r2SCAN with HSE06 band edges gives Ho on Ba's site in Ba7Zr(BO3)6 (R-3) (site 3a at 0 0 0) (remark: further charges may be stable) a number of unpaired non-4f electrons (q = +1) of 0.00 and a number of unpaired non-4f electrons (q = 0) of 1.